Simulation summary

Compound	Space group	System	Theory	Remark	Result
Zn interstitial near the amorphous HfO₂/amorphous InGaZn₄O₇ interface	-	7.1 Å into the amorphous InGaZn4O7 from interface 2, bonded to 4 O + 1 Zn at charge +2	r²SCAN	one site in one model; shallow levels aren't counted	lowest-formation-energy charge state across the whole amorphous InGaZn₄O₇ band gap 2 e
monoclinic ZrO₂	-	V_O–Y_Zr center, ground-state configuration in each charge state	DD-r2SCAN	its two charges lie on unlike sites or axes; not checked against measurements	trap level Et − Ev (+1/0) 4.20 eV; pressure coefficient of the (+1/0) transition level relative to the valence band maximum 0 meV/GPa; pressure coefficient of the (+1/0) transition level relative to the conduction band, as depth below the CBM 2 meV/GPa
amorphous In-Ga-Zn oxide (In:Ga:Zn = 10:1:1)	-	O atom (bonded to 2 In, 1 Ga and 1 Zn; to 1 In, 1 Ga and 1 Zn without the defect; 2.48 Å from the defect) at interstitial H (charge -1; as H on metal; nearest metals Zn at 1.9 Å, Ga at 2.0 Å, In at 2.1 Å, In at 3.1 Å and In at 3.1 Å)	HSE06 on r2SCAN geometries	such values missed their lab check; a learned potential made the glass; usually not the lowest form at this charge	¹⁷O quadrupole coupling C_Q (eQV_zz/h) -4.43 MHz
wurtzite ZnO	P63mc	Ag on Zn's site next to interstitial H, charge +1, spin 1/2, about Cs symmetry, nucleus: Zn with 4 O at 1.94 to 2.01 Å, 3.03 Å from the atom with the most spin, mean of 2 alike	PBEsol on HSE06 geometries	sensitive to the k-mesh	local spin population from Voronoi analysis 0.012 electrons
a-GaZnO (Ga:Zn = 2:1)	-	O atom (neighbours Ga at 1.85 Å (which has 4 O), Ga at 1.87 Å (4 O), Ga at 1.92 Å (4 O); 3.99 Å from the defect) at an O vacancy (charge +2; the missing O was bonded to 2 Ga and 1 Zn; nearest metals Ga at 2.1 Å, Zn at 2.1 Å, Ga at 2.5 Å, Zn at 2.8 Å and Ga at 3.1 Å)	HSE06 ΔSCF on r2SCAN geometries	not checked against measurements; a learned potential made the glass; includes a lasting rearrangement of the glass; without the cell's charged background, about 0.2 eV higher per unit of positive charge	core-electron binding energy shift ΔCEBE of O 1s from the O mean in the defect-free film 0.52 eV
ferroelectric LiNbO₃	-	Pd_Li center, under the most favourable growth conditions for the dopant, Δμ_Pd = 0 eV and Δμ_Li = -3.2 eV relative to the elemental phases	r2SCAN with HSE06 band edges	not checked against measurements	formation energy E_f of the defect with charge +3 for a Fermi level at the top of the valence band -6.70 eV; formation energy E_f of the defect with charge +2 for a Fermi level at the top of the valence band -4.06 eV; formation energy E_f of the defect with charge +1 for a Fermi level at the top of the valence band -1.48 eV; formation energy E_f of the defect with charge 0 for a Fermi level at the top of the valence band 2.07 eV; formation energy E_f of the defect with charge -1 for a Fermi level at the top of the valence band 5.54 eV; formation energy (EF = Eg/2) 0.85 eV
Nb₂N	P3̄1m	Sn diffusion via vacancies, Nb-site species + V_Nb pair, chemical-potential range cut off by elemental precipitation or spontaneous vacancies, stability against other compounds not imposed	PBEsol on r2SCAN geometries	the same calculation in r2SCAN missed its lab check; diffusion in real samples may be far faster	Ea for diffusion, equilibrium cv, Nb-rich 6.11 eV; Ea for diffusion, equilibrium cv, N-rich 4.50 eV
added Be atom in a-Cu₅₀Ta₅₀	-	initially placed in the largest voids and relaxed, averaged over sites	PBEsol on r2SCAN geometries	not checked against measurements; a learned potential made the glass	E_sol (ref. bulk Be) -0.14 eV; saddle-point solution energy of the lowest-barrier hop vs. bulk Be 0.56 eV
perovskite cell of 8 SrTiO₃ units with co-substitution of 6 Sr by Ba and 6 Ti by Hf	-	monoclinic Cm, one special quasirandom structure, stress-free, pseudocubic axes a ≤ b ≤ c	PBEsol on r2SCAN+rVV10 geometries	not checked against measurements	⟨Z*aa⟩ of Sr 2.63 e; mean Born charge of strontium in the b direction 2.63 e; mean Born effective charge Z*cc of Sr 2.57 e; ⟨Z*aa⟩ of Ba 2.74 e; mean Born charge of barium in the b direction 2.74 e; mean Born effective charge Z*cc of Ba 2.77 e
vapor-phase protonolysis of V(N(CH₃)₂)4 with N₂H₄, yielding V(N(CH₃)₂)3(NH₂NH) + HN(CH₃)₂	-	-	r2SCAN-D4//ωB97X-D3(BJ)	the same calculation in ωB97M-V missed its lab check on activation energies; part of the path wasn't followed, so the barrier may be higher	H(TS) − H(separated reactants) at 298 K on the doublet (S = 1/2) surface 49.0 kJ/mol
amorphous In-Zn oxide (In:Zn = 1:2)	-	In atom (bonded to 6 O; 3.96 Å from the defect) at an O vacancy holding one H (charge +1; as H on metal; the missing O was bonded to 2 In and 2 Zn; nearest metals Zn at 1.9 Å, In at 2.3 Å, Zn at 2.6 Å, In at 2.7 Å and Zn at 3.1 Å)	r²SCAN	not checked against measurements; a learned potential made the glass; without the cell's charged background, about 0.2 eV higher per unit of positive charge; with the core hole its sign may differ	initial-state ΔBE(In 1s) vs. the In mean in the defect-free film 0.03 eV; In 1s BE shift (initial state only, same atom, defective minus pristine) 0.06 eV
low-cristobalite SiO₂(101) (single-silanol coverage: 4.9 nm⁻²)	-	band of the O-H stretch of weakly hydrogen-bonded OH bonded to Si (the lower in wavenumber of 2 such; one mode per cell) at the reacting site before the step Ga-O-H* + HfCl4 → Ga-O-HfCl3* + HCl (earlier: GaMe3 binds at O-H and loses Me as CH4, then H2O replaces the grafted group's Me with OH, releasing CH4 (twice)), slab model with a cell area of 1.6 nm²	rev-vdW-DF2	not checked against measurements	infrared intensity I⊥ (per cell, field perpendicular to the surface plane) 16 km/mol